{"formula": "orthorhombic (Pca2_1) Hf₀.₅Zr₀.₅O₂(001) ferroelectric capacitor with W(110) electrodes at zero bias", "case": "8 cation planes thick, ordered alloy, bcc W strained to fit the film, abrupt single-domain model, polarization counted from cubic fluorite, with Zr in place of all the outermost cations at its top interface, polarized away from the top interface", "xc": "TASK on r2SCAN+rVV10 geometries", "remark": "not checked against measurements", "out-of-plane electric field E_film (negative if opposed to the polarization P) [MV/cm]": 2.8}
{"formula": "TiN/o-HfO₂/TiN stack in short circuit ((001)-oriented Pca2_1 film, Ti-terminated (111) electrodes)", "case": "8 cation planes thick, rock-salt TiN strained to fit the film, abrupt single-domain model, polarization counted from cubic fluorite, with 1 O removed for each outermost cation at its top interface, polarized toward the top interface", "xc": "TASK on r2SCAN+rVV10 geometries", "remark": "not checked against measurements", "out-of-plane electric field E_film (negative if opposed to the polarization P) [MV/cm]": -5.8}
{"formula": "short-circuited HfN(111)/wz-Al₀.₇₅Y₀.₂₅N(0001)/HfN(111) heterostructure with each electrode terminated by its N plane", "case": "8 cation layers thick, ordered alloy with minority cations in zigzag chains, rock-salt HfN strained to match the film, abrupt interfaces, single domain", "xc": "PBEsol on r2SCAN+rVV10 geometries", "remark": "not checked against measurements; an electrode reconstructed", "out-of-plane electric field E_film (negative if opposed to the polarization P) [MV/cm]": -4.0}
{"formula": "IrO₂/o-Hf₀.₅Zr₀.₅O₂/IrO₂ stack in short circuit ((001)-oriented Pca2_1 film, O-terminated (100) electrodes)", "case": "8 cation planes thick, ordered alloy, rutile IrO2 strained to fit the film, abrupt single-domain model, polarization counted from cubic fluorite, with 1/2 O added and 1/2 H added for each outermost cation at its top interface, polarized away from the top interface", "xc": "RPBE on r2SCAN+rVV10 geometries", "remark": "not checked against measurements", "out-of-plane electric field E_film (negative if opposed to the polarization P) [MV/cm]": -11.4}